Task: estimate the harmonic transition-state theory on r²SCAN+rVV10//rev-vdW-DF2 result for the reaction HCOOH* → HCOO* + H* on Ir(111) precovered with 1.9 (MeCp) per nm² (1.61 nm² cell) (remark: the same calculation in rev-vdW-DF2 missed its lab check on clean surfaces' barriers).
Answer: log10 k$_f$(200 °C) in s⁻¹ 12.1, log10 k$_f$(300 °C) in s⁻¹ 12.2, log10 k$_f$(400 °C) in s⁻¹ 12.3 and common logarithm of the rate constant of the back reaction in s⁻¹ per site, at 300 °C and unit coverages 5.5

Task: estimate the harmonic transition-state theory on rev-vdW-DF2 result for the reaction Ru(Me-amd)2(CO)2* + O* → Ru(Me-amd)(CO)2* + CH3NC(CH3)(O)NCH3* on Ru(0001) precovered with 7.5 O per nm² (1.59 nm² cell, Me-amd: N,N'-dimethylacetamidinate) (remark: this method missed its lab check on clean surfaces' barriers; the barrier may be far too high, as the path may not begin at the reactant's lowest pose; the barrier may be too low, as DFT didn't follow the whole path; a lower path may have been missed; only an estimate, as no saddle converged; may be too fast, as any rise to the separated fragments isn't counted).
Answer: lg(k$_f$/s⁻¹) at 200 °C, site-normalised, unit coverages -26.8, lg(k$_f$/s⁻¹) at 300 °C, site-normalised, unit coverages -19.1 and lg(k$_f$/s⁻¹) at 400 °C, site-normalised, unit coverages -13.7

Q: What does harmonic transition-state theory on rev-vdW-DF2 give for Al(CH$_3$)$_2$F* → Al(CH$_3$)F* + CH$_3$* on Al/Ru-terminated RuAl(110) (remark: this method missed its lab check on barriers)?
A: The log10 k$_f$(200 °C) in s⁻¹ is 12.4, the log10 k$_f$(300 °C) in s⁻¹ is 12.4, the log10 k$_f$(400 °C) in s⁻¹ is 12.4, the common logarithm of the rate constant of the back reaction in s⁻¹ per site, at 300 °C and unit coverages is 10.8 and the log10 of the reactive sticking coefficient at 300 °C is 0.0.

Q: What does harmonic transition-state theory on r²SCAN+rVV10//rev-vdW-DF2 give for Rh(cyclo-CCHCHCHCH)* → Rh* + cyclo-CCHCHCHCH* on Rh(111) (remark: the same calculation in rev-vdW-DF2 missed its lab check on barriers; an adsorbate's ring lies on the surface, and has nearly left its metal; the slab's lower magnetic state isn't used)?
A: The log10 k$_f$(200 °C) in s⁻¹ is 2.2, the log10 k$_f$(300 °C) in s⁻¹ is 4.0 and the log10 k$_f$(400 °C) in s⁻¹ is 5.3.

Q: What does harmonic transition-state theory on RPBE//rev-vdW-DF2 give for the reaction HCOOH* → COOH* + H* on Mo(321) precovered with 1.2 PhEt per nm² (1.67 nm² cell, PhEt: ethylbenzene)?
A: The log10 k$_f$(200 °C) in s⁻¹ is 9.0, the log10 k$_f$(300 °C) in s⁻¹ is 9.7, the log10 k$_f$(400 °C) in s⁻¹ is 10.1 and the common logarithm of the rate constant of the back reaction in s⁻¹ per site, at 300 °C and unit coverages is 3.1.